First-principles data

With r2SCAN, we obtain for monoclinic ordered AlP0.625Sb0.375 (No. 6) an electron effective mass of 0.32 electron masses.
Calculations on monoclinic Cs4H4TeS3 (No. 8) with LDA yield an electron effective mass of 0.44 electron masses.
With HSE06+D3(BJ), we obtain for rhombohedral GeSbS3 (No. 148) an electron effective mass of 0.21 electron masses.
Calculations on tetragonal Hg2CuBS4 (No. 82) with r²SCAN+SOC yield an electron effective mass of 0.10 electron masses.
With PBEsol+D3(BJ), we obtain for B3N2P (I-4m2) an electron effective mass of 0.42 electron masses.
With HSE06, we obtain for orthorhombic ordered In0.4Ga0.6As0.4Sb0.6 (No. 44) (remark: doubtful: the gap is so narrow that the bands may be inverted) an electron effective mass of 0.02 electron masses.
Calculations on monoclinic SnLiCsS2 (No. 12) with r2SCAN yield an electron effective mass of 0.46 electron masses.
With MVS, we obtain for tetragonal ordered Mg0.5Cd0.5O (No. 122) an electron effective mass of 0.29 electron masses.
Calculations on orthorhombic AgLaSrSe3 (No. 63) with PBEsol yield an electron effective mass of 1.09 electron masses.
With AM05, we obtain for orthorhombic ordered MgZn0.5Cd0.5PtO4 (No. 44) an electron effective mass of 0.48 electron masses.
With r2SCAN, we obtain for ZnCd3SSe2Te (Cm) an electron effective mass of 0.11 electron masses.
With PBEsol, we obtain for trigonal ordered Na0.5Li0.5TaS2 (No. 164) an electron effective mass of 0.50 electron masses.
With MS-PBEl, we obtain for monoclinic ZrHfMgCaN4 (No. 10) (remark: doubtful) an electron effective mass of 0.32 electron masses.
With PBEsol, we obtain for Ca2CdTe2S (Immm) an electron effective mass of 0.62 electron masses.
Calculations on monoclinic Cd2CaK2Te4 (No. 12) with PBEsol+D3 yield an electron effective mass of 0.18 electron masses.
Calculations on tetragonal ordered CsMgP0.5As0.5 (No. 99) with PBEsol yield an electron effective mass of 0.40 electron masses.
With r2SCAN, we obtain for trigonal Al5InP4As2 (No. 156) an electron effective mass of 0.33 electron masses.
With r2SCAN, we obtain for tetragonal Al2GeS (No. 122) an electron effective mass of 0.32 electron masses.
Calculations on monoclinic Ga2PbCaO5 (No. 8) with PBEsol yield an electron effective mass of 0.35 electron masses.
Calculations on Sr4ZnCdBi4 (Cm) with r2SCAN yield an electron effective mass of 0.05 electron masses.
Calculations on In2GaAl3Sb6 (P-4m2) with r2SCAN (remark: doubtful) yield an electron effective mass of 0.13 electron masses.
Calculations on tetragonal ordered AlAs0.25Sb0.75 (No. 115) with PBEsol+D3(BJ) yield an electron effective mass of 0.16 electron masses.
With r²SCAN+D3(BJ), we obtain for Lu2Sc2InN5 (R3m) an electron effective mass of 0.35 electron masses.
With LMBJ, we obtain for tetragonal BaCsAs (No. 129) (remark: doubtful) an electron effective mass of 0.99 electron masses.
Calculations on rhombohedral AuCs2I (No. 160) with SCAN+rVV10 yield an electron effective mass of 0.41 electron masses.
With mBJ, we obtain for monoclinic Cd2KCsSPo2 (No. 8) an electron effective mass of 0.25 electron masses.
With r²SCAN+D4, we obtain for orthorhombic I3F (No. 36) an electron effective mass of 0.42 electron masses.
Calculations on NaSnIrH6 (P3m1) with r²SCAN+rVV10 yield an electron effective mass of 0.66 electron masses.
Calculations on trigonal IrKSe2 (No. 164) with r²SCAN+D3(BJ)-ATM yield an electron effective mass of 0.38 electron masses.
With r2SCAN, we obtain for hexagonal ScKPo2 (No. 194) an electron effective mass of 0.69 electron masses.
With PBEsol, we obtain for BaSrN6Cl2 (Pm) an electron effective mass of 1.13 electron masses.
With PBEsol, we obtain for rhombohedral AlInZn3Se5S (No. 146) an electron effective mass of 0.14 electron masses.